Simulation summary

compound	case	theory	remark	thermochemical threshold energy at 0 K [eV]
SH⁻ + Sn DEA channel of gaseous Sn(SH)	-	r²SCAN-D4//ωB97X-D3(BJ)	not checked against measurements; an atom's spin-orbit lowering may be too small	0.84
gas-phase dissociative electron attachment e⁻ + InMe(OH2) → InMe⁻ + H2O	-	CCSD(T)//ωB97X-D3(BJ)	not checked against measurements	0.06
gas-phase dissociative electron attachment e⁻ + nPrCOOH → nPr⁻ + HOCO	parent molecule: butyric acid	PBE0-D3(BJ)//ωB97X-D3(BJ)	not checked against measurements	4.09
H⁻ production by DEA to gas-phase S(O)H with SO as the neutral fragment	-	ωB97M-V//ωB97X-D3(BJ)	not checked against measurements	1.74